| Formula | Space group | experimental value | Method | Remark | Formation energy [eV/atom] |
|---|---|---|---|---|---|
| molybdenum ruthenium silicide (MoRu2Si) | No. 123 | - | rSCAN | doubtful: it includes the strain energy of another functional's geometry | -0.36 |
| AgCuAlGaTe4 | I-4 | - | PET-OMat-S+D3(BJ) (machine-learned potential) | - | -0.22 |
| La4Te3SeS2 | No. 6 | - | PET-OMat-S+D3(BJ) (machine-learned potential) | - | -1.70 |
| Ti2Ta5Mo | I4/mmm | - | HSE06 hybrid DFT | - | 0.03 |
| InGaPBi | No. 9 | - | MACE-MPA-0 (machine-learned potential) | - | -0.12 |
| Na2Li2Cd2Se3S | No. 5 | - | r²SCAN+D3(BJ) | - | -1.07 |
| PbGe4S2Se3 | No. 160 | - | r2SCAN meta-GGA | - | -0.26 |
| beryllium cadmium selenide (BeCd4Se5) | No. 82 | - | optB88-vdW | doubtful: it includes the strain energy of another functional's geometry | -0.64 |
| YCoNiB2 | I-4m2 | - | HSE06 hybrid DFT | - | -0.40 |
| CaMg2Au3 | P4/mmm | - | PET-OMat-S (machine-learned potential) | - | -0.66 |
| lead zirconate | No. 148 | - | r2SCAN meta-GGA | - | -2.68 |
| zinc aluminate spinel | No. 227 | formation enthalpy -2071 kJ/mol, or -3.0668 eV/atom (298 K) | MACE-MPA-0 (machine-learned potential) | - | -2.78 |
| silver zinc titanium telluride (Ag2ZnTiTe4) | No. 82 | - | PET-OMat-S (machine-learned potential) | - | -0.34 |
| strontium calcium copper arsenide (SrCaCu2As2) | No. 164 | - | DFT (PBEsol) | - | -0.82 |
| MgHg4O5 | I4/m | - | DFT (PBEsol) | - | -0.70 |
| Ca-Pd-Au compound Ca2PdAu | No. 38 | - | DFT (PBEsol) | - | -0.71 |
| Ru-Ga compound Ru3Ga | No. 225 | - | r²SCAN-L | - | 0.06 |
| barium iron silver oxide (Ba2FeAgO6) | No. 225 | - | HSE06 hybrid DFT | not the ground state | -1.39 |
| Ca2La2Al3GaSi4 | Cm | - | PET-OMAD-S (machine-learned potential) | - | -0.51 |
| Mg6S5Te | No. 8 | - | DFT (PBEsol) | - | -1.29 |
| strontium molybdenum fluoride (SrMoF6) | No. 12 | - | DFT (PBEsol) | - | -2.96 |
| TiMo3S5Te3 | No. 156 | - | r²SCAN+D3(BJ) | - | -0.82 |
| Ni-Au-Cu compound Ni2AuCu3 | No. 123 | - | optPBE-vdW | - | 0.03 |
| Cr-Mo compound CrMo | No. 227 | - | OFR2 | - | 0.12 |
| Mg4LaZn | P4/mmm | - | r²SCAN-L | - | -0.07 |
| Hf3N | R-3c | - | HSE06 hybrid DFT | - | -0.98 |
| strontium iridium cobalt silicide (Sr2IrCoSi2) | No. 115 | - | r2SCAN meta-GGA | - | -0.63 |
| Ba8SbP3 | No. 38 | - | TM | doubtful: it includes the strain energy of another functional's geometry | -0.83 |
| CdSnS2 | R-3m | - | HSE06 hybrid DFT | - | -0.49 |
| Pt-In compound Pt5In | No. 189 | - | DFT-LDA | - | -0.18 |
| potassium sodium niobium selenide (K2NaNbSe4) | No. 121 | - | SevenNet-0 (machine-learned potential) | - | -1.08 |
| barium palladium oxide (BaPdO3) | No. 182 | - | SevenNet-l3i5 (machine-learned potential) | - | -1.35 |